According to DFT-LDA, silicon-site germanium in Ni2SiO4 (space group Fd-3m) (on 1 of 4 sublattice sites) has a net magnetic moment of the simulation cell (spin only) of 16 μ_B and a maximum atom-resolved spin moment of 1.529 μ_B.